When Ca2SiO4 (β, P21/c) is measured, the linear thermal expansion coefficient is 14.4 10⁻⁶/K (298 to 1273 K). γ-Ca$_{2}$SiO$_{4}$ was studied in DFT-r2SCAN, where its r²SCAN fraction of the positive part of CTE(300 K) compensated by modes with γ$_{i}$ < 0 equals 7 %, its direction-averaged CLTE at 300 K (full QHA with r2SCAN) equals 8.2 10⁻⁶/K and its Eα² at 300 K (Young's modulus E, mean linear CTE α from r2SCAN) equals 8.5 J/(m³ K²). Sc$_{4}$Ir$_{2}$Pd in R$\bar{3}$m, rhombohedral was studied in DFT-r2SCAN, where its r²SCAN fraction of the positive part of CTE(300 K) compensated by modes with γ$_{i}$ < 0 equals 0.00 %, its direction-averaged CLTE at 300 K (full QHA with r2SCAN) equals 9.7 10⁻⁶/K and its absolute deviation of the average CLTE at 300 K from 21 × 10⁻⁶/K, calculated with r²SCAN equals 11.7 10⁻⁶/K. Pb3GeO8 in Immm was studied in DFT-r2SCAN, where its r²SCAN fraction of the positive part of CTE(300 K) compensated by modes with γ$_{i}$ < 0 equals 9 %, its direction-averaged CLTE at 300 K (full QHA with r2SCAN) equals 7.0 10⁻⁶/K, its maximum directional CTE α$_{max}$ (r2SCAN, 300 K) equals 9.0 10⁻⁶/K, its lowest principal thermal expansivity at 300 K from r²SCAN equals 3.5 10⁻⁶/K and its lowest axial thermal expansion coefficient α$_{min}$ at 300 K from r²SCAN equals 3.5 10⁻⁶/K. Within DFT-r2SCAN, Ti$_{2}$Pt in I4/mmm, tetragonal is found to have a r²SCAN fraction of the positive part of CTE(300 K) compensated by modes with γ$_{i}$ < 0 of 0.00 %, a direction-averaged CLTE at 300 K (full QHA with r2SCAN) of 10.6 10⁻⁶/K and an absolute deviation of the average CLTE at 300 K from 21 × 10⁻⁶/K, calculated with r²SCAN of 11.0 10⁻⁶/K. Within DFT-r2SCAN, La$_{6}$Ni$_{6}$P$_{17}$ in I$\bar{4}$3m, cubic is found to have a r²SCAN fraction of the positive part of CTE(300 K) compensated by modes with γ$_{i}$ < 0 of 0.00 % and a direction-averaged CLTE at 300 K (full QHA with r2SCAN) of 8.7 10⁻⁶/K. Bi$_{2}$(SO$_{4}$)$_{3}$ in C2/c, monoclinic was studied in DFT-r2SCAN, where its r²SCAN fraction of the positive part of CTE(300 K) compensated by modes with γ$_{i}$ < 0 equals 4 %, its maximum directional CTE α$_{max}$ (r2SCAN, 300 K) equals 27.3 10⁻⁶/K, its lowest principal thermal expansivity at 300 K from r²SCAN equals 2.8 10⁻⁶/K and its lowest axial thermal expansion coefficient α$_{min}$ at 300 K from r²SCAN equals 2.8 10⁻⁶/K. Within DFT-r2SCAN, Y$_{2}$ZrN$_{3}$ in P$\bar{3}$m1, trigonal is found to have a r²SCAN fraction of the positive part of CTE(300 K) compensated by modes with γ$_{i}$ < 0 of 0.00 %, a direction-averaged CLTE at 300 K (full QHA with r2SCAN) of 7.7 10⁻⁶/K and a mean (∂P/∂T)_V (300–1000 K, r2SCAN) of 5.01 MPa/K. Within DFT-r2SCAN, ThCo$_{2}$Ni$_{3}$ in Cmmm, orthorhombic is found to have a r²SCAN fraction of the positive part of CTE(300 K) compensated by modes with γ$_{i}$ < 0 of 0.00 % and a direction-averaged CLTE at 300 K (full QHA with r2SCAN) of 14.9 10⁻⁶/K.